DFT results

Ca2Mg3Ag in P63/mmc, Pb substituting for Ag, 1 in 6 / vdW-DF3-opt2 / near-Fermi-level density of states (DOS, window half-width ≈ 0.4 eV) 0.610 states/eV per atom
Sr2Au4ZnAl3 in P-4m2, Ag substituting for Au (site 2 of 3), 12.5% Ag / MGGAC / near-Fermi-level density of states (DOS, window half-width ≈ 0.4 eV) 0.490 states/eV per atom
PtCo₂W in P4/mmm / PBEsol / near-Fermi-level density of states (DOS, window half-width ≈ 0.4 eV) 1.070 states/eV per atom
Zr₂Hf₃Se₆Te₄ in P3m1 / r²SCAN / near-Fermi-level density of states (DOS, window half-width ≈ 0.4 eV) 0.201 states/eV per atom